| Formula | Symmetry | Theory | Result |
|---|---|---|---|
| Zr4Co | I4/mmm | r2SCAN | highest magnetic moment on any atom 1.54 Bohr magnetons; magnetization 0.00 T; absolute DOS spin polarization at EF 0.00 %; FM stabilisation energy against the most favourable competing order -12 meV per magnetic atom |
| (001) Pb5Bi4 surface | C2/m | r2SCAN+rVV10 | E_vac − EF 3.9 eV |